A surface O atom (bonded to 2 Hf; accepting an H bond from N; 0.8 Å below the adsorbate-free surface's top heavy atom) beside reacted Hf(NMe2)4 (turned into C8H25HfN4 (with H from the slab, on Hf and O)) on hydroxylated monoclinic HfO2(001), with 7.6 bridging OH per nm² (coverage 0.95 per nm²) was studied in HSE06 ΔSCF on r2SCAN+rVV10 geometries (remark: its lab check passed, but had no case like this; other products may be lower), where its core-level O 1s binding energy (from the vacuum level of the adsorbate-free surface, calibrated to one measured line) equals 534.38 eV and its core-level O 1s binding-energy shift (relative to the substrate's own line) equals -0.93 eV.